Computed values

HSEsol predicts that silver tantalate (AgTaO3) (No. 167) has a theoretical E_gap of 3.23 eV.

HSE06 hybrid DFT predicts that ordered ZnAl1.5In0.5O4 (No. 166) has a theoretical E_gap of 4.59 eV.

DFT (PBEsol) gives LaYCu2S4 (No. 164) ((11-20)-plane biaxial strain: -0.75%) a theoretical E_gap of 1.78 eV.

When unstrained Cu2ZnSnSe4 (I-4) is measured, the band gap is 1.0 eV (direct). HSE06 hybrid DFT gives kesterite-type copper zinc tin selenide ((100) in-plane biaxial strain of +1%, no out-of-plane cell relaxation) a theoretical E_gap of 0.87 eV.